DFT results

Within OFR2, RuRhCoAl₃ in P4mm is found to have a density of states within about 0.4 eV of the Fermi level of 0.407 states/eV per atom. V₃N₂ in R3̄c was studied in OFR2 (remark: doubtful: it includes the strain energy of another functional's geometry), where its formation energy equals -1.21 eV per atom. Within r2SCAN+D3(BJ), a substitutional Ga impurity at the Zn site (site 1 of 2) in CdZn₂S₃ in R3m (1 out of 8) (remark: doubtful: the moment doesn't fit the electron count, so bands are partly filled on this k-mesh) is found to have a net spin moment of the cell of 0.630 μB and a largest spin moment on one atom of 0.158 μB. FeCoPt₄Ni₂ in I4/mmm was studied in EAM (force field) (remark: without LO-TO splitting), where its highest zone-center phonon frequency equals 243 cm⁻¹. Within MACE-MPA-0 (machine-learned potential), a neutral Rb monovacancy in Rb₂NiBr₄Cl₂ in I4/mmm (36-atom cell, μi = μi(pure element)) is found to have a formation energy of 4.32 eV. Within HSE06, a substitutional S impurity at the N site (next to 3 Ca, 2 Hf and 1 Zr) in Ca₃HfZr₂N₆ in C2/m (1 out of 18) is found to have a computed widest gap near the Fermi level of 1.420 eV and a computed gap between filled and empty levels of 0.000 eV. Neutral H at an interstitial site in Pd₂SnTe₃Se₃ in Cm (27-atom cell, μi = μi(pure element)) was studied in r2SCAN (remark: doubtful: it includes the strain energy of another functional's geometry), where its formation energy equals 0.58 eV. Within r2SCAN, a substitutional In impurity at the Zn site in LaAu₂Zn₂ in I4/mmm (1 out of 10) is found to have a substitution energy of -0.09 eV. Within HSE06, a sheet of MnGeSe4 in P2/m (1 layer) is found to have a computed band gap of 0.00 eV. A neutral Cs monovacancy in CsCdCl₂Br in P4/mmm (supercell of 40 atoms) was studied in r2SCAN, where its mean outward shift of the defect site's first shell of neighbours equals 0.086 Å and its largest shift of a host atom equals 0.160 Å. Within mBEEF, RaPtBr₂Cl₄ in C2 is found to have a hole mass (harmonic mean over directions) of 2.349 m_e and an energy of mixing from RaPtCl6 and RaPtBr6 in the R-3m structure of 5.829 meV/atom. A neutral Na monovacancy in NaHSe (sodium hydrogen selenide) in Ama2 (supercell of 24 atoms) was studied in DSH (remark: doubtful: the run may have ended in a false, metastable or unconverged electronic or spin state), where its computed widest gap near the Fermi level equals 3.538 eV, its computed gap between filled and empty levels equals 0.000 eV and its largest spin moment on one atom equals 0.045 μB. The (100) surface plane of Ca₂MgSe₃ in Immm (8.1 Å thick film) was studied in HSE06, where its mean distance to the nearest neighbour equals 2.688 Å, its distance between the film's outermost nuclei equals 6.364 Å and its shortest distance between two atoms equals 2.520 Å. HfPtPd2 in Cmcm was studied in LDA, where its density of states within about 0.2 eV of the Fermi level equals 0.264 states/eV per atom. The (101) surface plane of CaGe₃ in I4/mmm (12.6 Å thick film) was studied in vdW-DF3-opt1, where its work function equals 4.31 eV. Within PBEsol, the (112̄0) surface plane of eta-Ti₃N₂ (7.5 Å thick film) is found to have a work function of 3.19 eV. The (100) surface plane of BaRhGe₃ in I4mm (4.5 Å thick film) was studied in PBEsol+DMFT, where its largest lasting moment of a d shell in the paramagnet equals 0.073 μB, its largest instantaneous moment of a d shell equals 1.163 μB and its mass enhancement of the quasiparticles equals 1.040. Within PET-OMAD-S (machine-learned potential), a neutral Zn antisite on the Hg site (site 2 of 3) in Hg₃Zn₃Se₂Te₄ in Pmm2 (24-atom cell, μi = μi(pure element)) is found to have a formation energy of -0.67 eV. Within N12, the (001) surface plane of Al₂VO₅ in Cmcm (9.6 Å thick film) is found to have an ionization potential of 5.22 eV. HfTa₄C₅ (tetratantalum hafnium pentacarbide) in I4/mmm was studied in PET-OMat-S (machine-learned potential), where its volume equals 11.4 Å³ per atom. ZrNbFe4 in F-43m was studied in PBEsol, where its density equals 8.573 g/cm³, its mean distance to the nearest neighbour equals 2.543 Å, its lattice constant a equals 6.809 Å and its mean distance from Fe to its 6 nearest neighbours equals 2.407 Å. Pt₂Pd₇ in P3̄1m was studied in PBEsol, where its volume equals 14.6 Å³ per atom. A substitutional Ge impurity at the Si site (site 7 of 8) in RuCoNi₆Si₈ in Pm (1 out of 16) was studied in HSE06, where its substitution energy equals 0.55 eV. Re substituting for Zn in ZnTe in F-43m (1 in 16) was studied in r2SCAN+rVV10, where its substitution energy equals 4.83 eV. The (100) surface of Sc2V3O8 in C2/m (9.9 Å film) was studied in MACE-MPA-0 (machine-learned potential), where its surface energy equals 1.18 J/m². A neutral Te monovacancy in ZrPtS₃Te in P3m1 (supercell of 24 atoms) was studied in r2SCAN+rVV10, where its mean outward shift of the defect site's first shell of neighbours equals 0.012 Å and its largest shift of a host atom equals 0.138 Å. Within HSEsol, the (001) surface of AuSn in Pnma (5.6 Å film) (remark: doubtful: it includes the strain energy of another functional's geometry) is found to have a surface energy of 0.65 J/m². Within r2SCAN, the (100) surface plane of NbPd₇ in I4/mmm (7.8 Å thick film) is found to have a work function of 4.81 eV. Within PET-MAD-S 1.6 (machine-learned potential), InAlPSb in P3m1 is found to have a lowest optical phonon at the zone centre (negative if imaginary) of 52.58 cm⁻¹. SrAu₃Sn₂ in P1̄ was studied in HSE06, where its density of states within about 0.4 eV of the Fermi level equals 0.284 states/eV per atom. Within PET-MAD-S 1.6 (machine-learned potential), Ca3AuIn3Ge2 in P-62m is found to have an elastic constant C44 of 41.59 GPa, a Poisson's ratio (Hill average) of 0.217, a longitudinal speed of sound in a polycrystal of 4.095 km/s, a transverse speed of sound in a polycrystal of 2.462 km/s and an elastic Debye temperature of 283.0 K. μ-Ta₇Fe₆ was studied in MACE-MPA-0 (machine-learned potential), where its volume equals 14.7 Å³ per atom.